DFT results

Task: estimate the r2SCAN+rVV10 result for bis(cyclopentadienyl)ruthenium adsorbed on a full inhibitor layer of butylphosphonic acid (bound by BuPO3H2 → PC4H10O3* + ½ H2; 5.7 per nm²), less one molecule per cell, on clean (0001) facet of Ru (surface cell area 1.57 nm²) (remark: the reference layer relaxed to a lower form).
Answer: minimum C(molecule)–H(inhibitor) distance 2.62 Å, height of the precursor Ru atom above the topmost heavy atom of the undisturbed layer 2.0 Å and net molecular charge in the adsorbed state (Bader partitioning) 0.02 e

Task: estimate the r2SCAN+rVV10 result for tricarbonyl(trimethylenemethane)ruthenium adsorbed on a full inhibitor layer of butanal (bound by butanal → C4H7O* + ½ H2; 4.0 per nm²) on clean (110) facet of W (surface cell area 1.48 nm²).
Answer: minimum C(molecule)–H(inhibitor) distance 2.63 Å, height of the precursor Ru atom above the topmost heavy atom of the undisturbed layer 2.3 Å and net molecular charge in the adsorbed state (Bader partitioning) -0.01 e

Task: estimate the r2SCAN+rVV10 result for bis(ethylcyclopentadienyl)ruthenium adsorbed on a full inhibitor layer of acetic acid (bound by AcOH + OH* → C2H3O2* + H2O; 3.4 per nm²) on amorphous SiO2 surface with an OH density of 4.1 nm⁻² (surface cell area 1.45 nm²) (remark: one patch of a glass that a learned potential made; the slab has a lower form).
Answer: minimum C(molecule)–H(inhibitor) distance 2.60 Å, height of the precursor Ru atom above the topmost heavy atom of the undisturbed layer 0.8 Å and net molecular charge in the adsorbed state (Bader partitioning) 0.02 e

Task: estimate the r2SCAN+rVV10 result for tetrakis(tert-butoxo)hafnium adsorbed on a full inhibitor layer of butylphosphonic acid (bound by BuPO3H2 → PC4H10O3* + ½ H2; 5.4 per nm²), less one molecule per cell, on clean (111) facet of Cu (surface cell area 1.48 nm²) (remark: the reference layer relaxed to a lower form).
Answer: minimum C(molecule)–H(inhibitor) distance 2.68 Å, height of the precursor Hf atom above the topmost heavy atom of the undisturbed layer 3.5 Å and net molecular charge in the adsorbed state (Bader partitioning) 0.02 e

Task: estimate the r2SCAN+rVV10 result for tricarbonyl(trimethylenemethane)ruthenium adsorbed on a full inhibitor layer of acetic acid (bound by AcOH → C2H3O2* + ½ H2; 6.8 per nm²), less one molecule per cell, on clean (0001) facet of Co (surface cell area 1.47 nm²).
Answer: minimum C(molecule)–H(inhibitor) distance 2.68 Å, height of the precursor Ru atom above the topmost heavy atom of the undisturbed layer 2.5 Å and net molecular charge in the adsorbed state (Bader partitioning) -0.02 e

Task: estimate the r2SCAN+rVV10 result for tricarbonyl(trimethylenemethane)ruthenium adsorbed on a full inhibitor layer of pivalic acid (bound by tBuCOOH → C5H9O2* + ½ H2; 3.9 per nm²) on TiN (100), bare (surface cell area 1.78 nm²) (remark: its electronic state is in doubt; the reference layer relaxed to a lower form).
Answer: minimum C(molecule)–H(inhibitor) distance 2.79 Å, height of the precursor Ru atom above the topmost heavy atom of the undisturbed layer 3.7 Å and net molecular charge in the adsorbed state (Bader partitioning) -0.01 e

Q: What does r2SCAN+rVV10 give for (cyclopentadienyl)tris(dimethylamido)hafnium adsorbed on a full inhibitor layer of aniline (bound by aniline + OH* → C6H6N* + H2O; 4.2 per nm²) on amorphous HfO2 with 6.7 OH per nm² (1.19 nm² cell) (remark: one patch of a glass that a learned potential made)?
A: The minimum C(molecule)–H(inhibitor) distance is 2.63 Å, the height of the precursor Hf atom above the topmost heavy atom of the undisturbed layer is 1.8 Å and the net molecular charge in the adsorbed state (Bader partitioning) is 0.00 e.